Q: What does DFT-r2SCAN give for TmAlSi in Cmcm?
A: The bulk elastic modulus is 99 GPa.

Q: What does r2SCAN+rVV10 give for AgCdInS<sub>3</sub> in Cc?
A: The net magnetic moment μ is 0.0 μB per atom.